DFT results

HSE06 run on SiO2 on biaxially strained Si0.75Ge0.25(110) (in-plane lattice constant of Si), Si dangling bond (backed by three Si, a centre of the Pb family) near the interface, Si0.75Ge0.25 side of interface 1, d = 1.0 Å (remark: one site in one model; one charge is only metastable; this method failed its lab check on Si and SiC) finished: transition level above valence band of Si0.75Ge0.25 (+1/0) = -0.16 eV